Computed values

monoclinic TiSnSSe<sub>3</sub> in Cm, freestanding sheet, 2-layer slab; r²SCAN+D3(BJ); cleavage energy: 0.35 J/m²
Ti2Pt3Se10 in C2/m, sheet, 1 layer; rVV10; cleavage energy: 0.46 J/m²